Computed values

TiZrSi2 [No. 11], (100) facet, 10.3 Å thick layer / DFT-PBEsol / nearest-neighbor distance averaged over all atoms: 2.547 angstrom / slab thickness d between the centres of the outermost atoms: 8.758 angstrom / separation of the closest pair of atoms: 2.413 angstrom
Zn5S2Se2Te [I-4m2], (100) surface, 6.1 Å film / DFT-PBE / nearest-neighbor distance averaged over all atoms: 2.398 angstrom / slab thickness d between the centres of the outermost atoms: 4.729 angstrom / separation of the closest pair of atoms: 2.316 angstrom
In3P2Sb [No. 119], (100) facet, 6.6 Å thick layer / DFT-PBE / nearest-neighbor distance averaged over all atoms: 2.627 angstrom / slab thickness d between the centres of the outermost atoms: 5.245 angstrom / separation of the closest pair of atoms: 2.573 angstrom
tetragonal GaAgS2, (110) facet, 4.1 Å thick layer / DFT-r2SCAN / nearest-neighbor distance averaged over all atoms: 2.267 angstrom / slab thickness d between the centres of the outermost atoms: 3.152 angstrom / separation of the closest pair of atoms: 2.197 angstrom
ZnSeO4 [No. 13], (001) facet, 7.2 Å thick layer / DFT-PBE (remark: doubtful: the cells may differ in a second way, such as a distortion that only some of them made, so their differences needn't come from the stated change) / nearest-neighbor distance averaged over all atoms: 1.715 angstrom / slab thickness d between the centres of the outermost atoms: 8.410 angstrom / separation of the closest pair of atoms: 1.620 angstrom
MgLiSn [F-43m], (110) surface, 6.7 Å film / DFT-PBEsol / nearest-neighbor distance averaged over all atoms: 2.724 angstrom / slab thickness d between the centres of the outermost atoms: 6.276 angstrom / separation of the closest pair of atoms: 2.599 angstrom
NaSi2 [No. 213], (001) facet, 4.8 Å thick layer / DFT-PBEsol / nearest-neighbor distance averaged over all atoms: 2.556 angstrom / slab thickness d between the centres of the outermost atoms: 4.177 angstrom / separation of the closest pair of atoms: 2.280 angstrom
Hf4CN [No. 65], (010) facet, 11.4 Å thick layer / DFT-PBE / nearest-neighbor distance averaged over all atoms: 2.237 angstrom / slab thickness d between the centres of the outermost atoms: 10.49 angstrom / separation of the closest pair of atoms: 2.196 angstrom
ZrTiN2 [R-3m], (11-20) surface, 7.7 Å film / DFT (LDA) / nearest-neighbor distance averaged over all atoms: 2.045 angstrom / slab thickness d between the centres of the outermost atoms: 6.066 angstrom / separation of the closest pair of atoms: 1.946 angstrom
PtTiSi2, film with its surfaces parallel to the (010) planes, thickness t ≈ 9 Å (ordered-cell indices), Ge substitution at the outermost Si sites / DFT-PBE / nearest-neighbor distance averaged over all atoms: 2.436 angstrom / thickness d from the bottommost to the topmost atom: 9.267 angstrom / nearest-neighbor distance between a substituted site and the rest of the film: 2.620 angstrom
GaB2N3 [Imm2], (100) surface, 8.2 Å film / DFT-r2SCAN / nearest-neighbor distance averaged over all atoms: 1.587 angstrom / slab thickness d between the centres of the outermost atoms: 6.962 angstrom / separation of the closest pair of atoms: 1.458 angstrom
WZrC2 [No. 187], (11-20) facet, 7.6 Å thick layer / DFT-PBEsol / nearest-neighbor distance averaged over all atoms: 2.111 angstrom / slab thickness d between the centres of the outermost atoms: 6.374 angstrom / separation of the closest pair of atoms: 1.982 angstrom
TiHfGe2Si2 [No. 5], (100) facet, 8.7 Å thick layer / DFT-PBEsol / nearest-neighbor distance averaged over all atoms: 2.577 angstrom / slab thickness d between the centres of the outermost atoms: 6.655 angstrom / separation of the closest pair of atoms: 2.541 angstrom
LuTaO4 [P2/c], (001) surface, 7.9 Å film / DFT-PBE / nearest-neighbor distance averaged over all atoms: 1.938 angstrom / slab thickness d between the centres of the outermost atoms: 7.007 angstrom / separation of the closest pair of atoms: 1.834 angstrom
NbTaC2 [No. 187], (11-20) facet, 5.5 Å thick layer / DFT (LDA) / nearest-neighbor distance averaged over all atoms: 2.059 angstrom / slab thickness d between the centres of the outermost atoms: 4.076 angstrom / separation of the closest pair of atoms: 2.015 angstrom
C49 HfSi2 [Cmcm], (001) surface, 5.5 Å film / DFT-PBEsol / nearest-neighbor distance averaged over all atoms: 2.524 angstrom / slab thickness d between the centres of the outermost atoms: 3.828 angstrom / separation of the closest pair of atoms: 2.372 angstrom
Al6Cu2AgCo [No. 156], (11-20) facet, 4.1 Å thick layer / DFT-PBEsol / nearest-neighbor distance averaged over all atoms: 2.445 angstrom / slab thickness d between the centres of the outermost atoms: 2.524 angstrom / separation of the closest pair of atoms: 2.334 angstrom
cuprostibite (Cu2Sb), (100) facet, 7.9 Å thick layer / DFT-PBEsol / nearest-neighbor distance averaged over all atoms: 2.521 angstrom / slab thickness d between the centres of the outermost atoms: 6.100 angstrom / separation of the closest pair of atoms: 2.462 angstrom
NbTa2N3 [No. 44], (010) facet, 9.0 Å thick layer / DFT-PBEsol / nearest-neighbor distance averaged over all atoms: 2.030 angstrom / slab thickness d between the centres of the outermost atoms: 8.004 angstrom / separation of the closest pair of atoms: 1.964 angstrom
InSb, film with its surfaces parallel to the (100) planes, t ≈ 12 Å, outermost Sb atoms replaced with As / DFT-PBEsol / nearest-neighbor distance averaged over all atoms: 2.890 angstrom / thickness d from the bottommost to the topmost atom: 8.243 angstrom / nearest-neighbor distance between a substituted site and the rest of the film: 2.831 angstrom
InGa3Se2S2 [P3m1] / PBE+D3(BJ) / nearest-neighbor distance averaged over all atoms: 2.466 angstrom / unit cell dimension a: 3.747 angstrom / c: 15.94 angstrom / mean separation ⟨d⟩ between indium and its 4 closest neighbors: 2.601 angstrom / mean separation ⟨d⟩ between gallium and its 4 closest neighbors: 2.444 angstrom
LiGaS2 [Pna21], (100) surface, 9.8 Å film / DFT-PBEsol / nearest-neighbor distance averaged over all atoms: 2.263 angstrom / slab thickness d between the centres of the outermost atoms: 8.166 angstrom / separation of the closest pair of atoms: 2.195 angstrom
Ti2SiGe [C2/m], (010) surface, 7.3 Å film / DFT-PBE / nearest-neighbor distance averaged over all atoms: 2.634 angstrom / slab thickness d between the centres of the outermost atoms: 5.911 angstrom / separation of the closest pair of atoms: 2.563 angstrom
Al2NiPt [No. 31], (100) facet, 8.3 Å thick layer / DFT-PBE / nearest-neighbor distance averaged over all atoms: 2.495 angstrom / slab thickness d between the centres of the outermost atoms: 6.199 angstrom / separation of the closest pair of atoms: 2.458 angstrom